Simulation summary

A neutral interstitial Li atom in In₅GaAs₅Sb (Cm, no. 8) (pure-element reservoirs, 36-atom supercell) was studied in BEEF-vdW (remark: doubtful: it includes the strain energy of another functional's geometry), where its ΔE_f equals -0.1 eV.
Within DFT-r2SCAN, a neutral interstitial Cu atom in Lu₂Te₃ (R-3, no. 148) (in the tellurium-rich limit, using a cell of 30 atoms) is found to have a ΔE_f of 1.3 eV.
A neutral V vacancy in VNi6Si (P4/mmm) (32-atom cell, from the pure elements) was studied in r²SCAN+rVV10 (remark: doubtful: it includes the strain energy of another functional's geometry), where its ΔE_f equals 2.0 eV.
A neutral Co antisite on the Pd site in CoPdO₃ (R-3, no. 148) (pure-element reservoirs, 40-atom supercell) was studied in DFT-HSE06 (remark: doubtful: it includes the strain energy of another functional's geometry), where its ΔE_f equals -6.7 eV.
A neutral interstitial O atom in Sr₂Au₂Al (Fdd2, no. 43) (pure-element reservoirs, 30-atom supercell) was studied in DFT-r2SCAN, where its ΔE_f equals -5.0 eV.
A neutral Si self-interstitial in Zr₃Ge₂SiN₈ (Imm2, no. 44) (pure-element reservoirs, 28-atom supercell) was studied in DFT-HSE06 (remark: doubtful: it includes the strain energy of another functional's geometry), where its ΔE_f equals -1.1 eV.
A neutral missing Hf atom (4-fold site) in HfSnS₃Te (Cm, no. 8) (pure-element reservoirs, 24-atom supercell) was studied in HSE06+D3(BJ) (remark: doubtful: it includes the strain energy of another functional's geometry), where its ΔE_f equals 5.9 eV.
A neutral missing As atom in Pd₇GaAs₂ (I4/mmm, no. 139) (pure-element reservoirs, 30-atom supercell) was studied in DFT-PBEsol, where its ΔE_f equals 2.3 eV.
Within DFT-r2SCAN, a neutral Ga antisite on the As site (site 2 of 6) in In₃Ga₄PAs₆ (P1, no. 1) (pure-element reservoirs, 28-atom supercell) is found to have a ΔE_f of 2.1 eV.
Within optB88-vdW, a neutral S antisite on the Se site (site 5 of 5) in TaSn₂SSe₅ (P3m1, no. 156) (pure-element reservoirs, 36-atom supercell) is found to have a ΔE_f of -0.5 eV.
A neutral missing Cd atom (site 5 of 6) in ordered CdSe₀.₅Te₀.₅ (Pmm2, no. 25) (pure-element reservoirs, 24-atom supercell) was studied in DFT-PBEsol (remark: doubtful), where its ΔE_f equals 2.5 eV.
Within PET-OMat-S (machine-learned potential), a neutral Co antisite on the Mn site in MnCoSi₂ (P4/mmm, no. 123) (pure-element reservoirs, 32-atom supercell) is found to have a ΔE_f of 0.2 eV.
A neutral missing Ca atom in ordered Sr₀.₅Ca₀.₅Te₂ (P4/nbm, no. 125) (pure-element reservoirs, 24-atom supercell) was studied in MS0, where its ΔE_f equals 4.3 eV.
A neutral Au vacancy in AuCu4 (C2/m) (30-atom cell, Au-rich) was studied in DFT-PBEsol (remark: doubtful: it relaxed to a cell whose proportions differ from the given one's by over 8%), where its ΔE_f equals 1.6 eV.
Within BEEF-vdW, a neutral interstitial Ar atom in AuAsTe (P-1, no. 2) (pure-element reservoirs, 30-atom supercell) (remark: doubtful: it includes the strain energy of another functional's geometry) is found to have a ΔE_f of 3.6 eV.
A neutral Zr self-interstitial in ordered Hf₀.₂₅Zr₀.₇₅TiN (Pm, no. 6) (pure-element reservoirs, 24-atom supercell) was studied in DFT-PBEsol, where its ΔE_f equals 4.6 eV.
A neutral Te self-interstitial in Cd₂Zn₄SeTe₅ (P3m1, no. 156) (pure-element reservoirs, 36-atom supercell) was studied in PBEsol+D3(BJ) (remark: doubtful: it includes the strain energy of another functional's geometry), where its ΔE_f equals 1.7 eV.
Within r²SCAN+rVV10, a neutral missing O atom (5-fold site) in Ac₂CoSnO₆ (C2/m, no. 12) (pure-element reservoirs, 30-atom supercell) (remark: not the ground state; doubtful: it includes the strain energy of another functional's geometry) is found to have a ΔE_f of 4.9 eV.
A neutral missing Hf atom in Hf₂CoAl₃ (P6₃/mmc, no. 194) (pure-element reservoirs, 36-atom supercell) was studied in DFT-HSE06 (remark: doubtful: it includes the strain energy of another functional's geometry), where its ΔE_f equals 2.9 eV.
A neutral missing Ir atom in Ru₆IrAg (P4/mmm, no. 123) (pure-element reservoirs, 32-atom supercell) was studied in DFT-r2SCAN, where its ΔE_f equals 3.7 eV.
Within r²SCAN+SOC, a neutral missing Sr atom (site 2 of 2) in Sr₃NbAl₂O₉ (P-3m1, no. 164) (pure-element reservoirs, 45-atom supercell) is found to have a ΔE_f of 9.7 eV.
Within DFT-HSE06, a neutral Mo vacancy in Mo2Ru3Si3Ge2 (P2/m) (30-atom cell, from the pure elements) (remark: doubtful: it includes the strain energy of another functional's geometry) is found to have a ΔE_f of 0.3 eV.
A neutral interstitial Kr atom in Zr₂CuAs₄ (P-4m2, no. 115) (pure-element reservoirs, 28-atom supercell) was studied in DFT-r2SCAN, where its ΔE_f equals 6.6 eV.
A neutral missing Mo atom (next to 8 Mo) in NbMo₃ (P4/mmm, no. 123) (in the niobium-rich limit, using a cell of 32 atoms) was studied in DFT-PBEsol, where its ΔE_f equals 4.1 eV.
A neutral missing Se atom (site 4 of 5) in ordered ZnS₀.₃₇₅Se₀.₆₂₅ (R3m, no. 160) (pure-element reservoirs, 48-atom supercell) was studied in DFT-r2SCAN, where its ΔE_f equals 3.8 eV.
A neutral W vacancy (site 2 of 3) in NbW3S3Se5 (Cm) (24-atom cell, from the pure elements) was studied in r²SCAN+rVV10 (remark: doubtful: the cell, or its vacuum, may be too small for this result), where its ΔE_f equals 3.7 eV.
Within AM05, a neutral missing Sb atom (site 4 of 4) in ordered In₀.₅Al₀.₅As₀.₅Sb₀.₅ (Cm, no. 8) (pure-element reservoirs, 32-atom supercell) (remark: doubtful: it includes the strain energy of another functional's geometry) is found to have a ΔE_f of 2.2 eV.
A neutral Ga antisite on the Zn site (site 1 of 2) in Zn₃GaO₄ (I-42m, no. 121) (pure-element reservoirs, 32-atom supercell) was studied in DFT-r2SCAN, where its ΔE_f equals 1.0 eV.
A neutral missing Pt atom in Sr₂CaPt₆PdB₂ (P-1, no. 2) (pure-element reservoirs, 36-atom supercell) was studied in DFT-r2SCAN, where its ΔE_f equals 2.4 eV.
Within DFT-PBEsol, a neutral missing Se atom (site 3 of 9) in ordered Hf₀.₈Zr₀.₂S₀.₂Se₁.₈ (P3m1, no. 156) (pure-element reservoirs, 45-atom supercell) (remark: doubtful: it includes the strain energy of another functional's geometry) is found to have a ΔE_f of 3.5 eV.
Within PET-OMat-S (machine-learned potential), a neutral Rh-on-In antisite in Nb2Rh2InSb (I-42d) (24-atom cell, from the pure elements) is found to have a ΔE_f of 2.0 eV.
A neutral In vacancy in zinc-blende InSb (F-43m) (32-atom cell, Sb-rich) was studied in DFT-r2SCAN, where its ΔE_f equals 2.5 eV.